Within HSE06@PBE, Sn₃Zr₃N₈ in R3, #146 is found to have a calculated band-gap energy of 2.12 eV.